Task: estimate the r²SCAN+rVV10 result for amorphous (HfO<sub>2</sub>)<sub>0.93</sub>(Ta<sub>2</sub>O<sub>5</sub>)<sub>0.07</sub> (remark: a learned potential made the glass).
Answer: optical dielectric constant 4.34 and zero-frequency dielectric constant 18.8

Q: What does r2SCAN give for amorphous Si<sub>0.82</sub>Y<sub>0.12</sub>Al<sub>0.06</sub>O<sub>0.657</sub>N<sub>0.836</sub> (remark: a learned potential made the glass)?
A: The zero-frequency dielectric constant is 9.115.

Q: What does r²SCAN with HSE06's shift give for amorphous Ge36Hf27Ta26Si11 oxide (remark: a learned potential made the glass)?
A: The calculated Tauc-plot optical bandgap is 5.212 eV and the refractive index at a wavelength of 633 nm is 1.864.

Task: estimate the r2SCAN result for amorphous Fe<sub>54</sub>Ni<sub>18</sub>B<sub>10</sub>P<sub>18</sub> (remark: a learned potential made the glass; this method failed its lab check).
Answer: vibrational contribution to the thermal conductivity at 300 K 0.80 W m-1 K-1